Simulation summary

- CdSiAs2 (space group P-4m2): r2SCAN+rVV10 cell volume per atom 23.7 Å³/atom
- TiO(SeO3) (space group P2_1/c), window: 700 1400: r2SCAN+rVV10 wavenumber of the most intense Raman band in the 700–1400 cm⁻¹ region 851 cm⁻¹, dS/dΩ of the strongest Raman line within 700–1400 cm⁻¹ 117.3 10⁻⁹ per cm and steradian, combined scattering efficiency of all Raman peaks from 700 to 1400 cm⁻¹ (longitudinal optical phonons omitted) 147.3 10⁻⁹ per cm and steradian, area of the most intense Raman band in the 700–1400 cm⁻¹ range as a percentage of the full-spectrum area 2 %, maximum zone-center phonon frequency without the nonanalytic correction 896 cm⁻¹
- AgGeI3 (space group P6_322): r2SCAN+rVV10 theoretical density 5.71 g/cm3, formation energy with respect to competing phases 55 meV/atom, atomisation energy per atom 2.55 eV atom⁻¹
- PbPd(CO3)2 (space group P-1): B3LYP magnetic moment 0.00 Bohr magnetons per atom